First-principles data

Crystal, System, Functional, Remark, Result
interstitial H in amorphous InGaZnO4 of low density (4.75 g/cm³), 168-atom sample no. 2, DD-PBE0 + transition-state theory with r²SCAN prefactors, "a learned potential made the glass; the activation energy is too high, to judge by measurements", "log D (base 10, D in cm²/s) at 100 °C with E_F pinned at the CBM and trapping in the -1 charge state -34.8; log D (base 10, D in cm²/s) at 200 °C with E_F pinned at the CBM and trapping in the -1 charge state -27.7; log D (base 10, D in cm²/s) at 300 °C with E_F pinned at the CBM and trapping in the -1 charge state -23.1; log D (base 10, D in cm²/s) at 400 °C with E_F pinned at the CBM and trapping in the -1 charge state -19.9"
SiH₂/α-Al₂O₃(0001) (clean surface), "coverage 0.73 per nm², reacted: split into Si (on O) and 2 × H (on Al), 2 Si-H bonds opened", r²SCAN+rVV10, not checked against measurements; other products may be lower, "reaction energy for chemisorption from the gas, with reaction at the surface (negative = exothermic) -3.56 eV"
defect-pyrochlore CaSnO3, stress-free, r²SCAN+rVV10, not checked against measurements; the defect-pyrochlore cell's phonons weren't tested, total energy with respect to the perovskite phase 1531.6 meV per formula unit
aqueous cleavage of the Si-O bond of Si(OH)2(O⁻)-OSiH3 (a cluster model of SiO2 in an alkali) by water (helped by H3PO4), "3 further explicit waters, etchant at 1 mol/L, associative path", LC-ωPBE-D3(BJ)/SMD//B3LYP-D4, this method missed its lab check, activation free energy at 25 °C (largest rise from the reactants or any earlier minimum) 57.9 kJ/mol; log10 of the pseudo-first-order Eyring rate constant per bond in s⁻¹ at 25 °C and 1 mol/L etchant 2.6